DFT results

crystal, space group, method, G [GPa], modulus of elasticity [GPa]
Ti2GaAl4Ge, "C2/m, No. 12", r²SCAN, 95, 225